First-principles data

r2SCAN predicts that InAu₂Sb (space group P4/mmm) (+0.5% uniaxial strain along [100]) has a cell length c of 5.721 Å, a density of 11.36 g/cc, an average nearest-neighbour interatomic distance of 2.838 Å, a minimum distance from Au to its nearest neighbors of 2.838 Å, a d_max from Au to its first coordination shell of 2.861 Å and an average transverse strain of -0.209 %.
r2SCAN gives a sheet of NpTeO5 a total magnetic moment per atom of 0.1 μ_B/atom.
PBEsol gives Fe₅Co₄Ni (space group P4/mmm) a calculated energy gap of 0.0 eV.
MACE-MPA-0 (machine-learned potential) gives HfNb₆P₄ (space group P6̄m2) (remark: without LO-TO splitting) a top zone-centre optical mode of 398 cm-1.
r2SCAN predicts that Zn₃Hg₂STe₄ (space group R3m) has a G_VRH of 18.04 GPa, an aggregate Young's modulus Y (VRH) of 48.02 GPa, a stiffness matrix element C11 of 71.23 GPa, a stiffness matrix element C12 of 34.76 GPa, a stiffness matrix element C13 of 31.23 GPa and a stiffness matrix element C33 of 90.57 GPa.
LDA predicts that C₂₀H₁₀I₈O₄ (space group P1̄) (remark: doubtful) has an effective mass of electrons of 2.53 mₑ.
HSE06 predicts that RbKNaAs (space group P6₃mc) has a calculated energy gap of 0.7 eV.
GFN1-xTB (tight binding) gives germanium carbide (space group P3m1) (-3% biaxial strain in the (0001) plane, other dimensions held) (remark: doubtful: it relaxed to a cell whose proportions differ from the given one's by over 8%) an average DOS within approximately ±0.2 eV of the Fermi level of 0.201 states/eV per atom, a strain energy per atom of 29.90 meV/atom and a mean in-plane stress (negative in compression) of -12.97 GPa.
optPBE-vdW predicts that Ni₃Pt₅Si₄ (space group C2) has an average DOS within approximately ±0.4 eV of the Fermi level of 0.404 states/eV per atom and an energy difference ΔE with respect to the I4̄2m arrangement having 75% dissimilar-atom pairs of 20.01 meV/atom.
SevenNet-0 (machine-learned potential) gives Al₂PSb (space group Fdd2) (I-4 order) a cell volume per atom of 25 Å³ per atom.
r²SCAN+rVV10 gives Mo₅Ru₃Ni₂ (space group Cm) (at 7.5 GPa) a cell volume per atom of 14 Å³ per atom.
vdW-DF-C09 predicts that Ba₂TiO₃F₂ (space group P4/nmm) has a calculated energy gap of 2.2 eV.